Q: What does PBE0-D3(BJ)//ωB97X-D3(BJ) give for the BI + O⁺ + 2e⁻ channel in the electron ionization of gas-phase BOI (remark: not checked against measurements)?
A: The minimum energy thermochemically required for the reaction at 0 K is 22.33 eV.

Task: estimate the B2GP-PLYP-D3(BJ)//ωB97X-D3(BJ) result for dissociative electron attachment to gas-phase CoO2 yielding CoO⁻ + O (remark: not checked against measurements; a ground state's spin is unsure).
Answer: minimum energy thermochemically required for the reaction at 0 K 2.02 eV

Q: What does CCSD(T)//ωB97X-D3(BJ) give for dissociative electron capture by FeI yielding Fe⁻ + I in the gas phase (remark: not checked against measurements; includes a large, rough spin-orbit shift; a ground state's spin is unsure)?
A: The minimum energy thermochemically required for the reaction at 0 K is 2.17 eV.

Task: estimate the PBE0-D3(BJ)//ωB97X-D3(BJ) result for the gas-phase ion-pair formation e⁻ + IrCp(PMe3) → IrCp⁻ + PMe3⁺ + e⁻ (remark: not checked against measurements).
Answer: minimum energy thermochemically required for the reaction at 0 K 9.47 eV

Q: What does B2GP-PLYP-D3(BJ)//ωB97X-D3(BJ) give for the gas-phase ion-pair formation e⁻ + ZrCp(NMe2)2 → Zr(NMe2)2⁺ + Cp⁻ + e⁻ (remark: not checked against measurements)?
A: The minimum energy thermochemically required for the reaction at 0 K is 8.14 eV.

Task: estimate the B2GP-PLYP-D3(BJ)//ωB97X-D3(BJ) result for the fragmentation of gaseous C3F3 into CF2C and CF⁻ upon electron capture (parent molecule: trifluoropropargyl radical) (remark: not checked against measurements).
Answer: minimum energy thermochemically required for the reaction at 0 K 4.89 eV

Task: estimate the r2SCAN-D4//ωB97X-D3(BJ) result for the OH⁺ + ZrF(OH)2 + 2e⁻ fragmentation channel of gas-phase ZrF(OH)3 under electron impact (remark: not checked against measurements).
Answer: minimum energy thermochemically required for the reaction at 0 K 18.29 eV

Task: estimate the PBE0-D3(BJ)//ωB97X-D3(BJ) result for the gas-phase dissociative electron attachment e⁻ + HfEtCl2 → HfEtCl⁻ + Cl (remark: not checked against measurements).
Answer: minimum energy thermochemically required for the reaction at 0 K 4.49 eV